Calculated properties

At the WC level, hexagonal Sr2Mg6Zn3 (space group P-62m, No. 189) (remark: doubtful: it includes the strain energy of another functional's geometry) shows a formation energy of 0.0 eV/atom. According to PET-OMat-S (machine-learned potential), Pt3TeSe2S3 (space group Cm) (remark: doubtful: it includes the strain energy of another functional's geometry) has a formation energy of -0.4 eV/atom. According to r2SCAN, monoclinic Co3RhPt2Al8 (space group Cm, No. 8) has a formation energy of -0.7 eV/atom. According to r2SCAN, trigonal Ba2CaScTi2O9 (space group P-3m1, No. 164) has a formation energy of -3.3 eV/atom. At the r2SCAN level, orthorhombic Ca2Co2CuO5 (space group Amm2, No. 38) shows a formation energy of -1.8 eV/atom. According to r2SCAN, LaZnAsN (space group P63mc) has a formation energy of -0.9 eV/atom. According to LDA, IrCo2Al (space group P4/mmm) (remark: doubtful: it includes the strain energy of another functional's geometry) has a formation energy of -0.3 eV/atom. According to SevenNet-l3i5 (machine-learned potential), CaLa3InSnGe4 (space group Pm) has a formation energy of -0.7 eV/atom.